Computed values

Mg2CdHg2Te5 [C2221] was studied in DFT (PBEsol), where its cell volume per atom equals 34 Å3/atom.
GaIn3N2Sb2 [Pm] (+2.4% strain applied along the [001] axis) was studied in MACE-MPA-0 (machine-learned potential) (remark: doubtful: it relaxed to a cell whose proportions differ from the given one's by over 8%), where its cell volume per atom equals 24 Å3/atom.
Fe6N [P-31m] was studied in HSE06 hybrid DFT, where its electronic density of states near the Fermi level (within about 0.2 eV) equals 0.264 states/eV per atom, its degree of spin polarisation around EF equals -59.31 % and its highest spin moment of any atom equals 2.964 μB.
Within BEEF-vdW, Cr2Pd2AgAu3 [Fmmm] is found to have a formation energy of 0.0 eV/atom.
Within rVV10, AuNCO [Cmcm] (remark: without LO-TO splitting) is found to have a highest optical phonon frequency at Γ of 2101 cm^-1.
Cd3HgS2Te2 [R3m] was studied in Stillinger-Weber (force field), where its polycrystalline shear modulus in the Voigt-Reuss-Hill approximation equals 23.58 GPa, its Young's modulus (Voigt–Reuss–Hill average) equals 60.86 GPa, its stiffness matrix element C11 equals 77.03 GPa, its stiffness matrix element C12 equals 30.61 GPa, its stiffness matrix element C13 equals 32.32 GPa and its stiffness matrix element C33 equals 92.92 GPa.
TiNbPt14 [P-1] was studied in SevenNet-0 (machine-learned potential), where its formation energy equals -0.4 eV/atom.
Within DFT-LDA, PbIn2SnO6 [R-3] (3 GPa) is found to have a computed lowest direct band-gap energy E_dir of 1.808 eV.
Within r2SCAN meta-GGA, RuAgF6 [P-31c] (at 5 GPa) is found to have a CBM effective mass of 2.52 mₑ.
CoPt6In [P4/mmm] (+0.5% (001) biaxial strain) was studied in DFT (PBEsol) (remark: not the ground state), where its electronic density of states near the Fermi level (within about 0.2 eV) equals 1.173 states/eV per atom, its degree of spin polarisation around EF equals -24.77 %, its highest spin moment of any atom equals 2.073 μB, its E_MAE (easy axis > 0) equals 0.008 meV atom⁻¹, its MAE density (easy axis if positive) equals 0.083 MJ/m³ and its atomic orbital magnetic moment (most magnetic element) equals 0.024 μB.
CuZnScO3 [P3m1] was studied in r2SCAN+D3(BJ) (remark: doubtful), where its hole effective mass mh* harmonically averaged over directions equals 6.331 mₑ.
Within r2SCAN meta-GGA, CrSn2TaO8 [Immm] (remark: doubtful) is found to have a hole effective mass mh* harmonically averaged over directions of 3.497 mₑ.
Mg3Y2Co2 [Cmmm] was studied in PET-OMat-S (machine-learned potential), where its minimum optical phonon frequency ω_min at the Γ point (imaginary modes negative) equals 93.87 cm^-1.
Within r2SCAN meta-GGA, Rb3OsS4 [I4/mmm] is found to have a net magnetization of 0.1 Bohr magnetons per atom.
HgSnSeTe [P63mc] was studied in HLE17, where its CBM effective mass equals 0.21 mₑ.
Within r2SCAN meta-GGA, K2Ta2Se3S [P3m1] is found to have a bulk elastic modulus of 71 GPa.
TiPd2CoSi4 [Pm] was studied in DFT (PBEsol), where its cell volume per atom equals 14 Å3/atom.
A sheet of BiOI (+1.5% biaxial strain in its plane) was studied in DFT (PBEsol), where its CBM effective mass equals 0.18 mₑ.
Within r2SCAN meta-GGA, BaAgAlF6 [P312] is found to have a lattice parameter a of 5.730 Å, a cell length c of 5.118 Å, a ρ of 4.407 g/cm3, an average nearest-neighbor distance of 1.972 Å, a shortest F nearest-neighbour distance of 1.817 Å and a maximum first-shell F–neighbour separation r_max of 1.817 Å.
AgCu2 [Cmcm] (+1.5% shear strain between [100] and [010]) was studied in r2SCAN meta-GGA, where its average nearest-neighbor distance equals 2.519 Å, its shortest Cu nearest-neighbour distance equals 2.475 Å and its maximum first-shell Cu–neighbour separation r_max equals 3.124 Å.
SrMgPd2Si2 [P-3m1] was studied in PBEsol+DMFT, where its largest local d moment surviving at long times in the paramagnet equals 0.004 μB, its max. instantaneous d moment equals 0.671 μB and its ratio of the quasiparticle effective mass to the band mass equals 1.005.
Mg2SnSiN4 [I-4] was studied in r2SCAN+D3(BJ), where its CBM effective mass equals 0.27 mₑ.
Mg2ZnAl [P63/mmc] was studied in AM05, where its formation energy equals 0.1 eV/atom.
Heusler MnRh2Si was studied in r2SCAN meta-GGA, where its net magnetization equals 1.2 Bohr magnetons per atom.
Within PET-MAD-S 1.6+D3(BJ) (machine-learned potential), AgHgPS4 [I-4] is found to have a minimum optical phonon frequency ω_min at the Γ point (imaginary modes negative) of 32.98 cm^-1.
Within r2SCAN+D3(BJ), Hf2Sn3S10 [P-3m1] is found to have a formation energy of -1.1 eV/atom.
Within DFT (PBEsol), HfTa4W5 [P4/mmm] is found to have an electronic density of states near the Fermi level (within about 0.2 eV) of 0.867 states/eV per atom.
MoRuIrO6 [P-3m1] (P-3m1 order with 33% unlike pairs) was studied in DFT (PBEsol) (remark: not the ground state), where its formation energy equals -1.1 eV/atom.
Within EAM (force field), CoCu [P-3m1] (remark: without LO-TO splitting) is found to have a highest optical phonon frequency at Γ of 304 cm^-1.
Ca2RuO4 [I4/mmm] was studied in MACE-MPA-0 (machine-learned potential), where its formation energy equals -2.2 eV/atom.
Within PET-OMat-S (machine-learned potential), Ta7W [C2/m] is found to have a cell volume per atom of 18 Å3/atom.
Within r2SCAN0, CdHg2S3 [Cc] is found to have a computed band gap of 1.7 eV.